isolated neutral Zn–Ba diatomic system, Ba → Zn (at rest), vs. E$_{lab}$, classical scattering on the repulsive part of V(r), lowest state found by scalar-relativistic r2SCAN (remark: not checked against measurements) -> elastic stopping cross section at 310 eV 629 eV Å², elastic stopping cross section at 930 eV 1180 eV Å², elastic stopping cross section at 3100 eV 2210 eV Å², elastic stopping cross section at 9301 eV 3500 eV Å²
an isolated pair of neutral Ru and Cs atoms, lowest electronic state found, classical scattering by the repulsive part of the potential, Cs striking Ru at rest, by laboratory energy by scalar-relativistic r2SCAN (remark: not checked against measurements) -> elastic stopping cross section at 231 eV 611 eV Å², elastic stopping cross section at 694 eV 1200 eV Å², elastic stopping cross section at 2315 eV 2250 eV Å², elastic stopping cross section at 6945 eV 3670 eV Å²
isolated system of two neutral vanadium atoms, lowest electronic state found, classical scattering by the repulsive part of the potential, V striking V at rest, by laboratory energy by scalar-relativistic r2SCAN (remark: not checked against measurements) -> elastic stopping cross section at 200 eV 281 eV Å², elastic stopping cross section at 600 eV 532 eV Å², elastic stopping cross section at 2000 eV 979 eV Å², elastic stopping cross section at 6000 eV 1430 eV Å²
isolated neutral Fe–Co diatomic system, Fe → Co (at rest), vs. E$_{lab}$, classical scattering on the repulsive part of V(r), lowest state found by scalar-relativistic r2SCAN (remark: not checked against measurements) -> elastic stopping cross section at 195 eV 288 eV Å², elastic stopping cross section at 584 eV 548 eV Å², elastic stopping cross section at 1948 eV 1000 eV Å², elastic stopping cross section at 5843 eV 1610 eV Å²
isolated neutral N–Ag diatomic system, Ag → N (at rest), vs. E$_{lab}$, classical scattering on the repulsive part of V(r), lowest state found by scalar-relativistic r2SCAN (remark: not checked against measurements) -> elastic stopping cross section at 870 eV 460 eV Å², elastic stopping cross section at 2610 eV 821 eV Å², elastic stopping cross section at 8701 eV 1390 eV Å², elastic stopping cross section at 26103 eV 1860 eV Å²
isolated neutral Mn–Co diatomic system, Co → Mn (at rest), vs. E$_{lab}$, classical scattering on the repulsive part of V(r), lowest state found by scalar-relativistic r2SCAN (remark: not checked against measurements) -> elastic stopping cross section at 207 eV 304 eV Å², elastic stopping cross section at 622 eV 576 eV Å², elastic stopping cross section at 2073 eV 1050 eV Å², elastic stopping cross section at 6218 eV 1680 eV Å²
isolated neutral Cu–Ge diatomic system, Cu → Ge (at rest), vs. E$_{lab}$, classical scattering on the repulsive part of V(r), lowest state found by scalar-relativistic r2SCAN (remark: not checked against measurements) -> elastic stopping cross section at 187 eV 332 eV Å², elastic stopping cross section at 562 eV 642 eV Å², elastic stopping cross section at 1875 eV 1160 eV Å², elastic stopping cross section at 5625 eV 1760 eV Å²
isolated neutral Li–Cr diatomic system, Cr → Li (at rest), vs. E$_{lab}$, classical scattering on the repulsive part of V(r), lowest state found by scalar-relativistic r2SCAN (remark: not checked against measurements) -> elastic stopping cross section at 849 eV 271 eV Å², elastic stopping cross section at 2548 eV 393 eV Å², elastic stopping cross section at 8492 eV 524 eV Å², elastic stopping cross section at 25477 eV 575 eV Å²
an isolated pair of neutral Kr and Sr atoms, lowest electronic state found, classical scattering by the repulsive part of the potential, Sr striking Kr at rest, by laboratory energy by scalar-relativistic r2SCAN (remark: not checked against measurements) -> elastic stopping cross section at 205 eV 540 eV Å², elastic stopping cross section at 614 eV 938 eV Å², elastic stopping cross section at 2046 eV 1580 eV Å², elastic stopping cross section at 6137 eV 2490 eV Å²
an isolated pair of neutral N and Mn atoms, lowest electronic state found, classical scattering by the repulsive part of the potential, Mn striking N at rest, by laboratory energy by scalar-relativistic r2SCAN (remark: not checked against measurements) -> elastic stopping cross section at 492 eV 295 eV Å², elastic stopping cross section at 1477 eV 534 eV Å², elastic stopping cross section at 4922 eV 858 eV Å², elastic stopping cross section at 14767 eV 1060 eV Å²
an isolated pair of neutral Cd and W atoms, lowest electronic state found, classical scattering by the repulsive part of the potential, W striking Cd at rest, by laboratory energy by scalar-relativistic r2SCAN (remark: not checked against measurements) -> elastic stopping cross section at 264 eV 668 eV Å², elastic stopping cross section at 791 eV 1290 eV Å², elastic stopping cross section at 2635 eV 2500 eV Å², elastic stopping cross section at 7906 eV 4250 eV Å²
isolated system of two neutral antimony atoms, lowest electronic state found, classical scattering by the repulsive part of the potential, Sb striking Sb at rest, by laboratory energy by scalar-relativistic r2SCAN (remark: not checked against measurements) -> elastic stopping cross section at 200 eV 567 eV Å², elastic stopping cross section at 600 eV 1110 eV Å², elastic stopping cross section at 2000 eV 2100 eV Å², elastic stopping cross section at 6000 eV 3380 eV Å²
isolated neutral He–Ne diatomic system, He → Ne (at rest), vs. E$_{lab}$, classical scattering on the repulsive part of V(r), lowest state found by scalar-relativistic r2SCAN (remark: this method missed its lab check on noble gases' repulsion below 80 eV) -> elastic stopping cross section at 120 eV 26.6 eV Å², elastic stopping cross section at 360 eV 30.9 eV Å², elastic stopping cross section at 1198 eV 33.5 eV Å², elastic stopping cross section at 3595 eV 27.7 eV Å²
an isolated pair of neutral Sc and Mo atoms, lowest electronic state found, classical scattering by the repulsive part of the potential, Sc striking Mo at rest, by laboratory energy by scalar-relativistic r2SCAN (remark: not checked against measurements) -> elastic stopping cross section at 147 eV 242 eV Å², elastic stopping cross section at 441 eV 460 eV Å², elastic stopping cross section at 1469 eV 839 eV Å², elastic stopping cross section at 4406 eV 1250 eV Å²
isolated neutral S–La diatomic system, S → La (at rest), vs. E$_{lab}$, classical scattering on the repulsive part of V(r), lowest state found by scalar-relativistic r2SCAN (remark: not checked against measurements) -> elastic stopping cross section at 123 eV 173 eV Å², elastic stopping cross section at 369 eV 311 eV Å², elastic stopping cross section at 1231 eV 508 eV Å², elastic stopping cross section at 3692 eV 738 eV Å²
isolated neutral Ti–Zn diatomic system, Ti → Zn (at rest), vs. E$_{lab}$, classical scattering on the repulsive part of V(r), lowest state found by scalar-relativistic r2SCAN (remark: not checked against measurements) -> elastic stopping cross section at 173 eV 290 eV Å², elastic stopping cross section at 520 eV 515 eV Å², elastic stopping cross section at 1732 eV 890 eV Å², elastic stopping cross section at 5196 eV 1380 eV Å²